{"compound": "bixbyite In2O3", "space_group": "Ia-3", "system": "Al-Zn pair (Al_In–Zn_In), charge 0, spin 1/2, on the In site with 6 O at a mean 2.18 Å and the In site with 6 O at a mean 2.19 Å, about C1 symmetry, nucleus: In with 6 O at 2.12 to 2.24 Å, 2.24 Å from the atom with the most spin", "method": "HSE06", "remark": "a lower, rearranged state exists; the isotropic part lacks core polarization", "¹¹⁵In isotropic hyperfine constant [MHz]": -96.2, "b(¹¹⁵In) (A∥ = a + 2b) [MHz]": -2.57}